[PET-OMat-S (machine-learned potential)] NaLi2Sb [Fm-3m]: formation energy = -0.6 eV per atom
[r2SCAN+SOC] Zr6PtIn [Pm-3, No. 200]: formation energy = -0.4 eV per atom